amorphous SiO2 slab bearing 4.1 OH per square nanometer of surface, band of the Si-O stretch of OH bonded to Si (the lower in wavenumber of 2 such; one mode per cell) at the reacting site after the step O-H* + SiMe3(NC4H8) → O-SiMe2(NC4H8)* + CH4, in-plane cell area of 1.5 nm² by rev-vdW-DF2 (remark: not checked against measurements; one small patch, and a learned potential made the glass; the product may have lower forms) → infrared intensity (per cell, field normal to the surface) 6.8 km/mol